Computed values

- HfMoB4 in Immm, no. 71, point defect H_i: r2SCAN binding energy of an extra hydrogen atom to the host lattice -2.17 eV, ΔV on adding one H atom 3.1 Å^3, total magnetic moment of the cell with one extra H atom relative to the pristine cell 0.00 μB
- Pr2Rh3Ge5 in Ibam, no. 72, point defect H_i: r2SCAN (remark: 4f moments left out) binding energy of an extra hydrogen atom to the host lattice -0.30 eV, ΔV on adding one H atom 3.6 Å^3, total magnetic moment of the cell with one extra H atom relative to the pristine cell 0.01 μB
- ZrNi4Al8 in I4/mmm, no. 139, point defect H_i: r2SCAN binding energy of an extra hydrogen atom to the host lattice -0.45 eV, ΔV on adding one H atom 2.4 Å^3, total magnetic moment of the cell with one extra H atom relative to the pristine cell 0.00 μB
- TbCoGa5 in P4/mmm, interstitial H: r2SCAN (remark: 4f moments left out) binding energy of an extra hydrogen atom to the host lattice -0.65 eV, ΔV on adding one H atom 3.4 Å^3, total magnetic moment of the cell with one extra H atom relative to the pristine cell 0.00 μB